At the SevenNet-0 (machine-learned potential) level, the (001) surface of TiCoAl in Cmcm (8.0 Å film) shows a surface energy γ of 1.84 J/m^2.
According to GGA-PBEsol, a (110) film of CrRh4 (thickness ≈ 13 Å, indexed as {210} in the underlying cubic cell, Cu substituted for the outermost Rh) has a calculated energy band gap of 0.00 eV.
According to HSE, the (010) surface of Sc6Au5Ga in Cmmm (14.3 Å film) (remark: doubtful: it includes the strain energy of another functional's geometry) has a surface energy γ of 1.18 J/m^2.
According to GGA-PBEsol, triclinic MgGaAlS3Se in P1 has a mean atomic volume of 22.5 Å³ per atom.
At the r²SCAN level, In substituting for Au (site 2 of 3) in Ca2Au4AgAl3 in C222 (1 in 12) shows a DOS near EF (about ±0.4 eV) of 0.393 states/eV per atom.
According to HSE, the point defect As_{Se} in tetragonal MgAg2SnSe4 in I-42m (dopant: As, 5%) (remark: doubtful: the step to a band edge, which was taken from another method's bands, may not hold here) has a calculated largest spacing between adjacent energy levels near the Fermi level of 0.987 eV and a calculated energy gap between occupied and unoccupied states of 0.987 eV.
At the GGA-PBEsol level, the neutral point defect V_{O} (site 2 of 2) in monoclinic LiRuO3 in C2/m (30-atom supercell) shows a DOS near EF (about ±0.4 eV) of 0.468 states/eV per atom.
At the r²SCAN level, hexagonal La3IrNi2Sn3 in P-62m shows a formation enthalpy of -0.72 eV per atom.